Computed values

tetragonal LaGaO2S [No. 99] by r²SCAN => B/G ratio 2.09, longitudinal acoustic velocity 5.62 km/s, sound velocity v_T (shear mode) 3.04 km/s, Debye velocity 3.39 km/s, Debye temperature 394 K, lower limit of lattice thermal conductivity 0.99 W/(m K)
orthorhombic Ti2Nb5Rh [No. 55] by r²SCAN => ω_p 4.99 eV, root mean square (RMS) electron velocity on the Fermi surface 3.70 ×10⁵ m/s, ρ_0 × λ 7.80 ×10⁻¹⁶ Ω m², lowest plasma frequency ω_p 3.58 eV, highest plasma frequency ω_p in any direction 5.87 eV, product of bulk resistivity and mean free path (ρ_0λ) along the optimal axis 5.55 ×10⁻¹⁶ Ω m²